Compound & Symmetry & Functional & Energy by which the lowest direct gap exceeds the band gap with the DD-r2SCANH functional [eV] \\
\hline
SrGa$_4$O$_7$ & C2/c, monoclinic & DD-r²SCANH with spin-orbit coupling & 0.00 \\
ordered Mg$_{0.75}$Cd$_{0.25}$S & P$\bar{4}$m2, tetragonal & DD-r²SCANH with spin-orbit coupling & 0.00 \\